Task: estimate the rev-vdW-DF2 result for the surface reaction SiH4_ads → SiH3_ads + H_ads on Mo(110) with 8.9 × 10¹⁴ cm⁻² of preadsorbed Cl (simulation cell of 1.12 nm² in the surface plane) (remark: this method missed its lab check on clean surfaces' barriers; an adsorbed state may be short-lived; it may split as it lands; the layer rearranges into a higher form than its reference, and a lower one may exist; the barrier may be far too high, as the top wasn't joined to the reactant; getting through the layer probably has a higher barrier; no saddle, as the path falls straight to the products).
Answer: forward barrier on the proposed reaction coordinate, measured from the adsorbed reactant 0.39 eV